Task: estimate the HSE06@PBE result for the (100) face of ordered Sn$_{0.5}$Ge$_{0.5}$O$_2$ (Pmn2$_1$) (film 4.6 angstroms in thickness).
Answer: electron affinity 6.67 eV

Q: What does HSE06@PBE give for the (110) surface of Si2N2O (Cmc21) (18.9 Å film)?
A: The electron affinity is 2.50 eV.